Calculated properties

According to r²SCAN+rVV10, the reaction Y-O + H2O → Y-OH + H-O of one molecule with one Y-O bond in Y<sub>2</sub>Si<sub>2</sub>O<sub>7</sub> in the amorphous state (at one 2.37 Å bond picked as typical, with the attacked Y bonded to 7 O, and the leaving O to 1 Si and 2 Y at angles of 87° and 129° to the bond, in the product) (remark: a learned potential made the glass; other bonds change too; the attacked bond doesn't fully break) has a Bader charge of the attacked Y of 2.30 e, a Bader charge of the leaving O of -1.43 e, a Bader charge of the molecule's O of -1.36 e and a Bader charge of the transferred H of 0.62 e.
According to DFT (r2SCAN), cadmium-doped GaAs (F-43m) with a dopant concentration of 6.9×10²⁰ atoms/cm³ (3.12% of the gallium replaced) (periodic charge-neutral doping, pristine r2SCAN lattice constants, SOC not included) (remark: not checked against measurements) has a dopant scattering potential for holes (rms matrix element times cell volume, between states 0.55 Å⁻¹ apart and 0.27 eV from the band edge) of 77 eV Å³.